First-principles data

| formula | system | theory | remark | result |
|---|---|---|---|---|
| F on O's site in amorphous In-Ga-Zn oxide (In:Ga:Zn = 2:1:2) | - | HSE | a learned potential made the glass; not checked against measurements; the sites that gave a value needn't be typical | std. dev. of ΔEr among sites (O vacancy filling, reactant ½F₂, charge state 0 to +1, Fermi level at the CB minimum) 0.40 eV |
| layered hexagonal (held flat) AlN with Sc on 16.7% of the cation sites | clamped to the wurtzite phase's (0001) plane at +2% biaxial strain, one quasi-random Al40Sc8N48 cell | HSE06 on r2SCAN+rVV10 geometries | not checked against measurements | valence band offset (this phase's VBM minus the wurtzite film's, aligned on the anions) 1.20 eV; energy of the lowest unoccupied state measured from the wurtzite film's, with the anions as the common reference -0.32 eV |